DFT results

We ran r2SCAN+U on the cesium aluminum plutonium oxide Cs2AlPu3O12 (C2/m) and found that its sizes of spin moments (with spin-orbit coupling, O) is 0.09 μB. When the lithium thallium plutonium chloride Li2TlPuCl8 (Cmmm) is calculated with r2SCAN+rVV10, the sizes of spin moments (with spin-orbit coupling, Pu) is 4.46 μB and the net spin moment (with spin-orbit coupling) is 4.84 μB per formula unit. We ran r2SCAN+rVV10 on Rb2MnU2Se6 (C2/m) and found that its sizes of spin moments (with spin-orbit coupling, Mn) is 4.45 μB, its sizes of spin moments (with spin-orbit coupling, U) is 1.92 μB and its net spin moment (with spin-orbit coupling) is 8.77 μB per formula unit. We ran r2SCAN+U+rVV10 on the thallium strontium manganese bromide TlSrMnBr5 (C2/c) and found that its sizes of spin moments (with spin-orbit coupling, Mn) is 4.43 μB. When Fe2CoIr5 (I4/mmm) is calculated with r2SCAN, the sizes of spin moments (with spin-orbit coupling, Fe) is 3.13 μB and the sizes of spin moments (with spin-orbit coupling, Co) is 2.02 μB. When intermetallic Co4NiPt5 (P4/mmm) is calculated with r2SCAN, the sizes of spin moments (with spin-orbit coupling, Co) is 2.19 μB, the sizes of spin moments (with spin-orbit coupling, Ni) is 0.92 μB, the sizes of spin moments (with spin-orbit coupling, Pt) is 0.39 μB and the net spin moment (with spin-orbit coupling) is 10.98 μB per formula unit. When the cesium copper neptunium telluride CsCuNpTe3 (Cmcm) is calculated with r2SCAN+rVV10, the sizes of spin moments (with spin-orbit coupling, Np) is 3.14 μB. We ran r2SCAN on Ac3Cu2CmO8 (P4mm) and found that its sizes of spin moments (with spin-orbit coupling, Cu) is 0.38 μB and its sizes of spin moments (with spin-orbit coupling, Cm) is 6.07 μB. We ran r2SCAN+rVV10 on AgMnTe2 (P21/m) and found that its sizes of spin moments (with spin-orbit coupling, Mn) is 4.15 μB and its net spin moment (with spin-orbit coupling) is 4.04 μB per formula unit. When the barium gadolinium protactinium oxide Ba2GdPaO6 (C2/m) is calculated with r2SCAN, the sizes of spin moments (with spin-orbit coupling, Gd) is 6.82 μB and the net spin moment (with spin-orbit coupling) is 6.97 μB per formula unit. We ran r2SCAN on the sodium lithium neptunium oxide Na2LiNpO4 (P2/m) and found that its sizes of spin moments (with spin-orbit coupling, Np) is 1.60 μB and its net spin moment (with spin-orbit coupling) is 1.90 μB per formula unit. We ran r2SCAN on Sr2UPuN4 (P2/m) and found that its sizes of spin moments (with spin-orbit coupling, U) is 0.95 μB, its sizes of spin moments (with spin-orbit coupling, Pu) is 3.99 μB and its net spin moment (with spin-orbit coupling) is 5.73 μB per formula unit. When intermetallic VCo2Pt2 (Cmcm) is calculated with r2SCAN, the sizes of spin moments (with spin-orbit coupling, V) is 1.24 μB, the sizes of spin moments (with spin-orbit coupling, Co) is 1.83 μB and the net spin moment (with spin-orbit coupling) is 2.23 μB per formula unit. We ran r2SCAN on intermetallic Fe4Pd5Pt2 (C2/m) and found that its sizes of spin moments (with spin-orbit coupling, Fe) is 3.33 μB, its sizes of spin moments (with spin-orbit coupling, Pd) is 0.30 μB, its sizes of spin moments (with spin-orbit coupling, Pt) is 0.41 μB and its net spin moment (with spin-orbit coupling) is 15.20 μB per formula unit. We ran r2SCAN on the strontium americium oxide SrAmO4 (Pbcm) and found that its sizes of spin moments (with spin-orbit coupling, Am) is 2.64 μB, its sizes of spin moments (with spin-orbit coupling, O) is 0.11 μB and its net spin moment (with spin-orbit coupling) is 2.85 μB per formula unit. We ran r2SCAN+rVV10 on C16H14CuI2N2O5 (P-1) and found that its sizes of spin moments (with spin-orbit coupling, Cu) is 0.67 μB and its net spin moment (with spin-orbit coupling) is 1.00 μB per formula unit. When intermetallic LaVSn (P4/nmm) is calculated with r2SCAN, the sizes of spin moments (with spin-orbit coupling, La) is 0.29 μB and the sizes of spin moments (with spin-orbit coupling, V) is 2.80 μB. We ran r2SCAN on MnPd14Bi (P4/mmm) and found that its sizes of spin moments (with spin-orbit coupling, Mn) is 4.26 μB and its net spin moment (with spin-orbit coupling) is 5.93 μB per formula unit. We ran r2SCAN on the cerium hafnium niobium nitride Ce2HfNbN5 (Cmc2_1) and found that its sizes of spin moments (with spin-orbit coupling, Ce) is 0.70 μB. We ran r2SCAN+rVV10 on Cr2Tl2GeTe6 (C2/m) and found that its sizes of spin moments (with spin-orbit coupling, Cr) is 3.11 μB. We ran r2SCAN+rVV10 on intermetallic Ba2Bi (Pnma) and found that its sizes of spin moments (with spin-orbit coupling, Ba) is 0.16 μB and its net spin moment (with spin-orbit coupling) is 0.97 μB per formula unit. We ran r2SCAN+U+rVV10 on Tl2SrFeCl6 (P21/c) and found that its sizes of spin moments (with spin-orbit coupling, Fe) is 3.62 μB. We ran r2SCAN+U on the calcium plutonium vanadium oxide CaPuV2O8 (I-4m2) and found that its sizes of spin moments (with spin-orbit coupling, Pu) is 3.41 μB and its net spin moment (with spin-orbit coupling) is 3.84 μB per formula unit. We ran r2SCAN on Ta2Mn21C6 (Fmm2) and found that its sizes of spin moments (with spin-orbit coupling, Ta) is 0.48 μB and its net spin moment (with spin-orbit coupling) is 28.14 μB per formula unit.